When gaseous HfCl2(NEtMe) (name: dichloro(ethylmethylamido)hafnium) is calculated with binary-encounter-Bethe (BEB) theory on G0W0 levels//ωB97X-D3(BJ) (remark: not checked against measurements), the total cross section for ionization by electron impact at 50 eV is 22.0 Å², the total cross section for ionization by electron impact at 70 eV is 22.9 Å², the total cross section for ionization by electron impact at 100 eV is 22.0 Å², the total cross section for ionization by electron impact at 200 eV is 17.1 Å², the total cross section for ionization by electron impact at 500 eV is 9.90 Å² and the total cross section for ionization by electron impact at 1000 eV is 5.97 Å². When gaseous VMe2 (name: dimethylvanadium) is calculated with binary-encounter-Bethe (BEB) theory on G0W0 levels//ωB97X-D3(BJ) (remark: not checked against measurements), the total cross section for ionization by electron impact at 50 eV is 11.4 Å², the total cross section for ionization by electron impact at 70 eV is 11.8 Å², the total cross section for ionization by electron impact at 100 eV is 11.5 Å², the total cross section for ionization by electron impact at 200 eV is 9.13 Å², the total cross section for ionization by electron impact at 500 eV is 5.41 Å² and the total cross section for ionization by electron impact at 1000 eV is 3.30 Å².